Computed values

## zincblende silicon carbide, Sc_{Si} defect, 3C polytype, charge 0, spin 1/2, about C3v symmetry, nucleus: Si with 4 C at 1.88 to 1.89 Å, 3.57 Å from the atom with the most spin, mean of 3 alike
HSE06 results
remark: the isotropic part lacks core polarization
²⁹Si isotropic hyperfine coupling constant: 0.91 MHz
silicon-29 dipolar hyperfine coupling constant (A∥ − A_iso)/2: -0.21 MHz

## diamond cubic Si in Fd-3m, In on Si's site next to interstitial Ni, charge 0, spin 1/2, about Cs symmetry, nucleus: Si with 3 Si at 2.33 to 2.35 Å, 1 Ni at 2.35 Å and 1 In at 2.68 Å, 2.35 Å from the atom with the most spin, mean of 2 alike
r2SCAN on HSE06 geometries results
remark: the isotropic part lacks core polarization
²⁹Si isotropic hyperfine coupling constant: -15.2 MHz
silicon-29 dipolar hyperfine coupling constant (A∥ − A_iso)/2: -13.1 MHz